When the Sn(Zn)-In(Zn) associate in wurtzite zinc monoxide in P6_3mc (charge +1, atom: Sn with 4 O at 2.06 to 2.20 Å, part of the defect) is calculated with r²SCAN ΔSCF (remark: such values missed their lab check, which had only other elements), the Sn 3d BE shift referenced to the tin-on-zinc defect with charge +2 is -1.84 eV, the initial-state Sn 3d binding-energy shift with respect to the Sn_Zn defect with charge +2 is -1.20 eV and the final-state component of the Sn 3d CLS (vs. Sn_Zn with q = +2) is -0.64 eV.
When Os on Sn's site in rutile SnO2 in P42/mnm (charge +2, atom: Sn with 6 O at 2.04 to 2.25 Å, 3.8 Å from the defect) is calculated with PBEsol ΔSCF on r²SCAN geometries (remark: such values missed their lab check, which had only other elements), the Sn 3d core-level binding energy shift from the defect-free crystal is 0.72 eV.
We ran r²SCAN ΔSCF on the Sn(In)-Li(Zn) associate in indium gallium zinc oxide in P2/m (Ga and Zn ordered in rows, charge 0, on the In site with 6 O at 2.17 to 2.23 Å, atom: Sn with 6 O at 2.05 to 2.14 Å, part of the defect) (remark: such values missed their lab check, which had only other elements) and found that its Sn 3d BE shift referenced to the tin-on-gallium defect with charge +1 is -0.61 eV, its initial-state Sn 3d binding-energy shift with respect to the Sn_Ga defect with charge +1 is -0.59 eV and its final-state component of the Sn 3d CLS (vs. Sn_Ga with q = +1) is -0.02 eV.
We ran HSE06 ΔSCF on r²SCAN geometries on the Sn(Si)-C(Si) associate in elemental silicon-I (charge 0, atom: Sn with 1 C at 2.28 Å and 3 Si at 2.57 Å, part of the defect) (remark: such values missed their lab check, which had only other elements; one k-point can split like atoms by about 0.3 eV) and found that its Sn 3d BE shift referenced to the tin-on-silicon defect with charge 0 is 0.43 eV.
We ran PBEsol ΔSCF on r²SCAN geometries on the N(i)-Sn(Hf) associate in m-hafnium(IV) oxide (charge +3, atom: Sn with 6 O at 1.96 to 2.34 Å and 1 N at 2.29 Å, part of the defect) (remark: such values missed their lab check, which had only other elements) and found that its Sn 3d BE shift referenced to the tin-on-hafnium defect with charge 0 is 0.65 eV.
We ran PBEsol ΔSCF on r²SCAN geometries on the Sn(Ge)-C(Ge) associate in alpha-germanium (at the measured lattice, charge 0, atom: Sn with 1 C at 2.27 Å and 3 Ge at 2.62 Å, part of the defect) (remark: such values missed their lab check, which had only other elements; one k-point can split like atoms by about 0.3 eV) and found that its Sn 3d BE shift referenced to the tin-on-germanium defect with charge 0 is 0.26 eV.
When the Sn(Si)-N(O) associate in alpha-quartz silicon(IV) oxide (charge -1, atom: Sn with 1 N at 1.90 Å and 3 O at 1.95 to 1.97 Å, part of the defect) is calculated with HSE06 ΔSCF on r²SCAN geometries (remark: such values missed their lab check, which had only other elements), the Sn 3d BE shift referenced to the tin-on-silicon defect with charge 0 is -2.16 eV.
When the V(O)-V(O) associate in alpha-tin(II) oxide in P4/nmm (charge +2, atom: Sn with 2 O at 2.18 to 2.20 Å, 2.1 Å from the defect) is calculated with HSE06 ΔSCF on r²SCAN geometries (remark: such values missed their lab check, which had only other elements), the Sn 3d core-level binding energy shift from the defect-free crystal is -0.27 eV.